Computed values

ordered Mg0.25Cd0.25Hg0.5S (space group Pm) | LDA | E_f: -0.66 eV/atom
AlCu2Si (space group Fm-3m) | PBEsol | E_f: 0.08 eV/atom